We ran a collision-limit estimate on ωB97M-V//PBE0-D3(BJ) with Lindemann falloff on the gas-phase reaction Cu(P(CH3)3)Cp → CuCp + P(CH3)3 (remark: not checked against measurements; unsure, as CCSD(T) disagrees) and found that its upper-limit log10 k (k in s⁻¹) at 300 °C with 100 Pa of N2 as bath gas is -1.2.

When the gas-phase reaction CH3CH2NH2 → C2H5 + NH2 is calculated with a collision-limit estimate on ωB97M(2)//PBE0-D3(BJ) with Lindemann falloff (remark: not checked against measurements), the upper-limit log10 k (k in s⁻¹) at 300 °C with 100 Pa of N2 as bath gas is -13.8.

We ran a collision-limit estimate on CCSD(T)//PBE0-D3(BJ) with Lindemann falloff on the gas-phase reaction CH2CCHNCH2 → CH2NCHCCH + H (remark: not checked against measurements) and found that its upper-limit log10 k (k in s⁻¹) at 300 °C with 100 Pa of N2 as bath gas is -15.2.

We ran a collision-limit estimate on PBE0-D3(BJ) with Lindemann falloff on the gas-phase reaction CH3C(CH2)CH3 → CH3C(CH2)CH2 + H (remark: not checked against measurements) and found that its upper-limit log10 k (k in s⁻¹) at 300 °C with 100 Pa of N2 as bath gas is -15.3.

When the gas-phase reaction Sc(Me-amd)3 → Sc(CH3NC(CH3)NCH2)(Me-amd) + HMe-amd (HMe-amd: N,N'-dimethylacetamidine, Me-amd: N,N'-dimethylacetamidinate) is calculated with transition-state theory on PBE0-D3(BJ) with Lindemann falloff (remark: the same calculation in ωB97M-V missed its lab check on main-group rates; the saddle lies below the separated products; a bond opens before this saddle, over an unknown barrier), the upper-limit log10 k (k in s⁻¹) at 300 °C with 100 Pa of N2 as bath gas is -7.4.